Computed values

Crystal	Case	Method	Remark	Ground-state QTAIM charge of Mo [e]	net Bader charge of the core-ionized molybdenum atom, core-hole charge included [e]
O(2×1)/Mo(110) with threefold-hollow adsorption at θ_O = 0.5	surface Mo atom (bonded to H, O and 10 Mo; 1.1 Å below the adsorbate-free surface's top heavy atom) beside the adsorbed product of the step H2O → OH* + H* (H2O dissociates at a bond to H), adsorbed at a surface density of 0.89 × 10¹⁴ per cm²	r²SCAN on r²SCAN+rVV10 geometries	the product may have lower forms	0.52	0.07